substitutional C impurity at a lattice site 3.8 Å beneath the (100) surface of Ir, relaxed C position: off-site
functional: BEEF-vdW on rescaled rev-vdW-DF2 geometries
remark: the same calculation in rev-vdW-DF2 missed its lab check on pure metals; the real surface reconstructs, unlike this one
E<sub>sub</sub> (C from CH<sub>4</sub>(g) − 2 H<sub>2</sub>(g), Ir to Ir(s)): 4.35 eV

one aluminum atom incorporated on the molybdenum sublattice of tetragonal MoSi<sub>2</sub> at 3.1 Å below the silicon-terminated (112) face
functional: r2SCAN+rVV10 on rescaled rev-vdW-DF2 geometries
remark: the same calculation in rev-vdW-DF2 missed its lab check on pure metals
reaction energy ΔE for host + Al(s) → Al-substituted host + Mo(s): 2.84 eV
segregation energy E<sub>seg</sub> with respect to the same type of site at a depth of 5.0 Å (negative if this site is favoured): -0.31 eV

Al/Ru-terminated RuAl(110) with one Al atom 4.2 Å below the surface replaced by F
functional: r2SCAN+rVV10 on rescaled rev-vdW-DF2 geometries
remark: the same calculation in rev-vdW-DF2 missed its lab check on pure metals; the slab may have a lower magnetic state
F_Al defect formation energy with chemical potentials fixed by gas-phase HF minus ½ H<sub>2</sub> for F and the elemental solid for Al: 5.91 eV

Zn substituting for one Cu atom in the first layer of the Cu(111) surface
functional: rev-vdW-DF2
remark: this method missed its lab check on pure metals
reaction energy ΔE for host + Zn(s) → Zn-substituted host + Cu(s): -0.47 eV
segregation energy E<sub>seg</sub> with respect to the same type of site at a depth of 4.1 Å (negative if this site is favoured): -0.26 eV

substitutional Cu impurity at a lattice site 2.2 Å beneath the (111) surface of Rh
functional: BEEF-vdW on rescaled rev-vdW-DF2 geometries
remark: the same calculation in rev-vdW-DF2 missed its lab check on pure metals
reaction energy ΔE for host + Cu(s) → Cu-substituted host + Rh(s): 0.24 eV
segregation energy E<sub>seg</sub> with respect to the same type of site at a depth of 4.3 Å (negative if this site is favoured): -0.22 eV

Si in place of one Ru atom 2.3 Å below the stepped Ru(10-15) surface
functional: r2SCAN+rVV10 on rescaled rev-vdW-DF2 geometries
remark: the same calculation in rev-vdW-DF2 missed its lab check on pure metals
reaction energy ΔE for host + Si(s) → Si-substituted host + Ru(s): -1.03 eV
segregation energy E<sub>seg</sub> with respect to the same type of site at a depth of 3.9 Å (negative if this site is favoured): -0.55 eV

substitutional Br impurity at a lattice site 2.1 Å beneath the (110) surface of Mo
functional: BEEF-vdW on rescaled rev-vdW-DF2 geometries
remark: the same calculation in rev-vdW-DF2 missed its lab check on pure metals
Br_Mo defect formation energy with chemical potentials fixed by gas-phase HBr minus ½ H<sub>2</sub> for Br and the elemental solid for Mo: 3.99 eV
segregation energy E<sub>seg</sub> with respect to the same type of site at a depth of 4.4 Å (negative if this site is favoured): 0.24 eV

one Si atom filling a single Sc vacancy 0.2 Å beneath the Al/Sc-terminated (111) facet of Al<sub>3</sub>Sc
functional: r2SCAN+rVV10 on rescaled rev-vdW-DF2 geometries
remark: the same calculation in rev-vdW-DF2 missed its lab check on pure metals
reaction energy ΔE for host + Si(s) → Si-substituted host + Sc(s): 2.55 eV
segregation energy E<sub>seg</sub> with respect to the same type of site at a depth of 4.9 Å (negative if this site is favoured): -0.94 eV

C in place of one Si atom 1.6 Å below the Ni/Si-terminated NiSi(010) surface, axes b < a < c
functional: RPBE on rescaled rev-vdW-DF2 geometries
remark: the same calculation in rev-vdW-DF2 missed its lab check on pure metals; metastable, as a structure with a displaced host atom lies lower
E<sub>sub</sub> (C from CH<sub>4</sub>(g) − 2 H<sub>2</sub>(g), Si to Si(s)): 4.12 eV
segregation energy E<sub>seg</sub> with respect to the same type of site at a depth of 5.0 Å (negative if this site is favoured): -0.39 eV

one P atom filling a single Ti vacancy 4.0 Å beneath the Al-terminated (110) facet of Al<sub>3</sub>Ti, relaxed P position: off-site
functional: r2SCAN+rVV10 on rescaled rev-vdW-DF2 geometries
remark: the same calculation in rev-vdW-DF2 missed its lab check on pure metals
energy change on replacing one titanium atom with phosphorus drawn from gaseous PH<sub>3</sub> less 3/2 H<sub>2</sub>, the removed atom going to solid titanium: 1.83 eV

Rh on Zr's site in amorphous Ru50Zr50, mean over sites
functional: PBEsol on r2SCAN geometries
remark: not checked against measurements; a learned potential made the glass; only 1 site gave a value
substitution energy relative to bulk Rh and bulk Zr: 1.17 eV

B substituting for one Si atom at a depth of 4.1 Å in Si-terminated NbSi<sub>2</sub>(10-12)
functional: RPBE on rescaled rev-vdW-DF2 geometries
remark: the same calculation in rev-vdW-DF2 missed its lab check on pure metals
energy change on replacing one silicon atom with boron drawn from gaseous BH<sub>3</sub> less 3/2 H<sub>2</sub>, the removed atom going to solid silicon: 0.85 eV